Calculations on β-Al0.25In0.5Ga1.25O3/β-Al0.25In0.25Ga1.5O3 on β-Al0.25In0.5Ga1.25O3(010) with a dielectric-dependent hybrid with spin–orbit coupling (remark: this method failed a lab check: barrier for holes) yield a hole barrier from the first layer into the second of 0.0766 eV. Calculations on the rhombohedral sodium bismuthate (0001)/cubic cadmium telluride (111)A interface, lattice match 2 with r2SCAN+rVV10 yield a work of separation of 0.433 J/m², a shortest distance across of 2.50 Å and an interface dipole of -2.02 eV. Calculations on Ba0.5Pb0.5HfO3/Sr0.5Pb0.5HfO3 on Sr0.5Pb0.5HfO3(001) with a dielectric-dependent hybrid with spin–orbit coupling (remark: this method failed a lab check: barrier for electrons) yield an electron barrier from the first layer into the second of 0.184 eV. Calculations on the rhombohedral RbHoO2(10-14)/rhombohedral alumina(11-23) interface with r2SCAN+rVV10 yield a work of separation of 1.87 J/m², a shortest distance across of 1.75 Å and an interface dipole of -2.25 eV.